Calculated properties

W4CuAgGa2 in Pm by r2SCAN+SOC -> DOS within ~0.2 eV of EF 0.422 states/eV per atom
HfV2C2 in R-3m, uniaxial strain ε = +1.5% along [11-20] by PBEsol -> DOS within ~0.2 eV of EF 0.448 states/eV per atom, E_strain 2.789 meV/atom, uniaxial stress σ (positive in tension) 5.234 GPa
Mg4RhPdGe2 in P-6m2 by PBEsol -> DOS within ~0.2 eV of EF 0.185 states/eV per atom
ε-TiO, -1.5% isotropic strain within the (0001) plane by PBEsol (remark: doubtful: the average over energy may be far from the value at the Fermi level itself, and can even change the other way) -> DOS within ~0.2 eV of EF 0.159 states/eV per atom
Pt3S2Se2Te2 in P3m1 by TASK -> DOS within ~0.2 eV of EF 0.340 states/eV per atom
Ba2SrRuS6 in R-3 by TM -> DOS within ~0.2 eV of EF 0.750 states/eV per atom, near-EF spin polarization -20.45 %, largest on-site spin moment 1.570 μB
CaMgCo4 in F-43m, uniaxial strain ε = +1.5% along [001] by r2SCAN+rVV10 -> DOS within ~0.2 eV of EF 0.778 states/eV per atom, near-EF spin polarization -72.07 %, largest on-site spin moment 1.714 μB
Ir2Co3PtAl2 in Pmmm, +0.5% isotropic strain within the (001) plane by HISS -> DOS within ~0.2 eV of EF 0.227 states/eV per atom, near-EF spin polarization -22.45 %, largest on-site spin moment 2.188 μB
ZrNi4Sb in F-43m, +1.2% isotropic strain within the (001) plane by r2SCAN -> DOS within ~0.2 eV of EF 0.325 states/eV per atom, near-EF spin polarization -69.75 %, largest on-site spin moment 0.321 μB
BaLuCuCoO5 in P4mm by rSCAN -> DOS within ~0.2 eV of EF 0.267 states/eV per atom, near-EF spin polarization -43.76 %, largest on-site spin moment 2.893 μB
RhNiCuAl in Pmmm by WC -> DOS within ~0.2 eV of EF 0.424 states/eV per atom, Fermi-surface average of vF 3.437 10⁵ m/s
TcCuF6 in R-3, -0.75% isotropic strain within the (0001) plane by PBEsol (remark: doubtful: the average over energy may be far from the value at the Fermi level itself, and can even change the other way) -> DOS within ~0.2 eV of EF 1.504 states/eV per atom